DFT results

When TaNb₃AsP₃ (Cm) is calculated with PBEsol, the density of electronic states g(E) within roughly 0.2 eV on either side of the Fermi level is 0.140 states/eV per atom. We ran HSE06+D3 on HfTiSnS₆ (R3̄) (+1.5% uniaxial deformation along [112̄0]) and found that its calculated electronic band gap is 1.03 eV.